Calculated properties

In3GaTe2Se2 (space group Cm) was studied in PBE0 (remark: doubtful: the step to a band edge, which was taken from another method's bands, may not hold here), where its calculated bandgap energy equals 1.39 eV.